Computed values

| crystal | symmetry | system | functional | remark | result |
|---|---|---|---|---|---|
| gas-phase reaction Fe(dmae)3 → Fe(dmae)2 + dmae | - | dmae: 2-dimethylaminoethoxo | a collision-limit estimate on ωB97M-V//PBE0-D3(BJ) | not checked against measurements; a ground state's spin is unsure | maximum possible log10 k∞ at 200 °C, k∞ in s⁻¹ -7.1; maximum possible log10 k∞ at 300 °C, k∞ in s⁻¹ -2.2; maximum possible log10 k∞ at 400 °C, k∞ in s⁻¹ 1.3 |
| thermal ALD of Al3Sc on Al/Sc-terminated Al3Sc(111) from Sc(Me-amd)3, then AlH3(N(CH3)3) | - | doses: 10 Pa for 2 s then 100 Pa for 10 s, with 5 s purges, Me-amd: N,N'-dimethylacetamidinate | a mean-field microkinetic model on RPBE//rev-vdW-DF2 (worse than guessing on published processes) | this model missed its lab check; the precursor already loosens a ligand as it lands; the model has no sink for the precursor's carbon, so any that stays limits growth; saturation is unsure, as dense layers rebuild the surface; the cycles deposit an excess of the co-reactant's metal; the co-reactant alone keeps depositing its own metal | net growth per cycle of aluminum at a deposition temperature of 100 °C 19000 atoms/nm²; net growth per cycle of scandium at a deposition temperature of 100 °C 0.00 atoms/nm²; net growth per cycle of aluminum at a deposition temperature of 200 °C 1.1e+06 atoms/nm²; net growth per cycle of scandium at a deposition temperature of 200 °C 0.00 atoms/nm²; net growth per cycle of aluminum at a deposition temperature of 300 °C 7.8e+06 atoms/nm²; net growth per cycle of scandium at a deposition temperature of 300 °C 0.00 atoms/nm² |
| the gas-phase dissociative ionization e⁻ + RuF(CO) → Ru(CO) + F⁺ + 2 e⁻ | - | - | PBE0-D3(BJ)//ωB97X-D3(BJ) | not checked against measurements | minimum energy thermochemically required for the reaction at 0 K 21.69 eV |
| bixbyite In2O3 | - | complex of H at an interstitial site and F at an interstitial site, lowest-energy configuration for each charge state | HSE | the supercell may bias an open shell's anisotropy; not checked against measurements | minimum principal component of the elastic dipole tensor, charge state +1, Fermi level at the valence band maximum (positive for expansion) 5.7 eV; middle eigenvalue of the elastic dipole tensor, charge state +1, EF at the valence band maximum (positive for lattice expansion) 13.3 eV; P_max(q = +1, EF = E_VBM), largest eigenvalue of the elastic dipole tensor (positive = expansion) 15.5 eV |
| bond scission of adsorbed CH3O that gives CH3* and O* on rhodium (111) | - | - | optB88-vdW//rev-vdW-DF2 | the same calculation in rev-vdW-DF2 missed its lab check | forward barrier Ea,fwd, referenced to the adsorbed reactant 1.34 eV |
| neutral H-loss channel leading to rearranged AlH(AsH3)⁻ in gas-phase DEA to AlH2(AsH3) | - | - | ωB97M-V//ωB97X-D3(BJ) | not checked against measurements | minimum energy thermochemically required for the reaction at 0 K 0.14 eV |
| LaF3(0001) slab | - | reaction La* + 3 F* + SiBr4(g) → La vacancy + LaF2Br(g) + SiFBr3(g) at a top La atom (originally bonded to 9 F), A = 1.33 nm² per surface cell | ωB97M-V//r2SCAN+rVV10 | r2SCAN+rVV10 missed its lab check on which materials etch | overall ΔE per removed atom 5.88 eV |
| β-Si3N4(0001) surface with 6.0 NH2/nm² and 6.0 NH/nm² | - | reaction Hf-N-H* + AlCl3 → Hf-N-AlCl2* + HCl (next cycle's ligand exchange; following N-H* + HfCl4 → N-HfCl3* + HCl and then N-HfCl3* + NH3 → N-HfCl2(NH2)* + HCl and then N-HfCl2(NH2)* + NH3 → N-HfCl(NH2)2* + HCl and then N-HfCl(NH2)2* + NH3 → N-Hf(NH2)3* + HCl; the grafted Hf is bonded to one N and two NH2 of the surface), lateral cell area of 1.50 nm² | RPBE//r2SCAN+rVV10 | r2SCAN+rVV10 missed its lab check on barriers; the saddle may be that of another motion | surface reaction barrier from the adsorbed reactant, E_act 0.91 eV; apparent barrier referenced to separated reactants -1.02 eV; ΔE‡_rev (referenced to an intermediate) 0.56 eV; overall barrier height, largest energy difference between any state and a later, higher one, counting desorption 0.99 eV |
| the gas-phase oxidative addition CuI + HCl → CuHClI | - | - | ωB97M-V//ωB97X-D3(BJ) | this method missed its lab check on activation energies | activation enthalpy ΔH‡ at 298 K for the triplet pathway from isolated reactants 249.6 kJ/mol |
| titanium aluminum nitride (TiAlN2) | I41/amd | vacancy-mediated migration of Zn, ordered compound, not a random alloy, X_N–V_N pair (X = migrating atom) | RPBE on r2SCAN geometries | not checked against measurements | solute–vacancy binding energy (positive = attractive) 0.89 eV |
| Ge(100)-(2×1):H with one H per dimer atom | - | reaction PCl3 → PCl2* + Cl*, slab cell with a surface area of 1.28 nm² | rev-vdW-DF2//r2SCAN+rVV10 | not checked against measurements; other bonds change too | final-state energy with products adsorbed, relative to reactants at infinite separation 0.06 eV |
| I-covered Al(111) at a coverage of 10.9 I atoms/nm², starting from the clean surface | - | reaction I(g) → I(surface), A = 0.83 nm² per surface cell | RPBE//r2SCAN+rVV10 | r2SCAN+rVV10 missed its lab check; a rebuilt layer, which a real surface needn't reach | average ΔE of reaction over the coverage range from zero to the present coverage -1.69 eV |
| formation of the H2O⁺/SiH2⁻ ion pair in electron collisions with free SiH2(OH2) molecules | - | - | r2SCAN-D4//ωB97X-D3(BJ) | not checked against measurements | minimum energy thermochemically required for the reaction at 0 K 11.66 eV |
| elementary step Ni(CH2CHCH2)(CH2CCH2)* + * → Ni(CH2CHCH2)* + CH2CCH2* on Si-terminated NiSi2(111) | - | - | harmonic transition-state theory on optB88-vdW//rev-vdW-DF2 | the same calculation in rev-vdW-DF2 missed its lab check on barriers | log10 of the forward rate constant in s⁻¹ at 200 °C 6.0; log10 of the forward rate constant in s⁻¹ at 300 °C 7.2; log10 of the forward rate constant in s⁻¹ at 400 °C 8.1; log10 kb (s⁻¹ per site, unit coverages) at 300 °C 3.1 |
| extra Ga atom in amorphous fluorosilicate glass (SiOF) with 7% F | - | defect charge +1, energetically preferred site of each cell, arithmetic mean over cells | r²SCAN | the glass is a bond-switching model | Bader partial charge of gallium 0.91 e; total spin moment of the cell 0 μB |
| CoSi2 | Fm-3m | interstitial B | r²SCAN | - | ΔV_rel, 192-site supercell 6.4 Å3; separation between the defect atom and its nearest Si neighbour 1.87 Å; Q_Bader(B), defect atom -0.99 e |
| amorphous indium zinc oxide with an atomic In:Zn ratio of 1:1 | - | O atom (bonded to 4 In at 2.06 to 2.28 Å), non-defective cell, melt-quench realization 2 | r²SCAN | such values missed their lab check; a learned potential made the glass | ¹⁷O C_Q 1.57 MHz; asymmetry parameter of the nuclear quadrupole interaction 0.87 |
| gas-phase dissociative electron attachment e⁻ + (SiMe2OMe)2O → (CH3)2SiOSi(CH3)2OCH3⁻ + OCH3 | - | parent molecule: 1,3-dimethoxytetramethyldisiloxane | PBE0-D3(BJ)//ωB97X-D3(BJ) | not checked against measurements | minimum energy thermochemically required for the reaction at 0 K 3.93 eV |
| bare GaN(11-20) | - | neutral Ge atom on Ga's site, lateral cell area of 1.14 nm² | RPBE//r2SCAN+rVV10 | r2SCAN+rVV10 missed its lab check; the reference has a trapped carrier, so it depends on that one's depth | segregation energy from the fifth atomic layer to the top atomic layer (negative if favourable) -1.17 eV; segregation energy from the fifth atomic layer to the second atomic layer (negative if favourable) -0.51 eV; fifth-to-third atomic layer segregation energy ΔE_seg (negative when energetically favored) -0.34 eV; segregation energy from the fifth atomic layer to the fourth atomic layer (negative if favourable) -0.13 eV |
| W(OH)Cl4 adsorbed on Si-terminated tetragonal WSi2(112) | - | - | RPBE//rev-vdW-DF2 | the same calculation in rev-vdW-DF2 missed its lab check; the surface itself rearranges; some starts fell apart, so it may be short-lived | formation energy relative to W(s), HCl(g), H2O(g) and H2(g) -1.90 eV |
| amorphous indium gallium zinc oxide with an atomic ratio of In:Ga:Zn = 1:1:2 | - | O atom (bonded to 3 In and 1 Zn; 2.59 Å from the defect) at interstitial H (charge -1; as H on metal; nearest metals Zn at 1.7 Å, Zn at 1.9 Å, In at 2.2 Å, Zn at 2.7 Å and Ga at 3.5 Å) | r²SCAN | such values missed their lab check; a learned potential made the glass; usually not the lowest form at this charge | ¹⁷O C_Q -2.62 MHz; asymmetry parameter of the nuclear quadrupole interaction 0.64 |
| Mo((CH3)3CN)2(N(CH3)2)2 adsorbed on Mo(110) precovered with 3.4 N(CH3)2 per nm² | - | lateral cell area: 1.75 nm² | rev-vdW-DF2 | this method missed its lab check on clean surfaces; it binds differently on the clean surface | shift in adsorption energy vs. the clean surface (positive if weaker) 4.15 eV |
| Si(OH)3–CH3 + H3O⁺(aq) (Si–C acid hydrolysis, low-k OSG cluster model) | - | plus 3 explicit H2O, etchant conc. 1 M, proceeding directly with no adduct on a path other than the lowest found | ωB97M-V/C-PCM//B3LYP-D4 | this method missed its lab check; probably too high, as the hydronium must stay beside the bond | Gibbs free energy barrier at 25 °C (largest rise from the reactants or any preceding minimum) 193.7 kJ/mol |
| gas-phase ion-pair formation e⁻ + CuCl(C2Me2) → Cu(C2Me2)⁺ + Cl⁻ + e⁻ | - | C2Me2: 2-butyne | r2SCAN-D4//ωB97X-D3(BJ) | not checked against measurements | minimum energy thermochemically required for the reaction at 0 K 7.48 eV |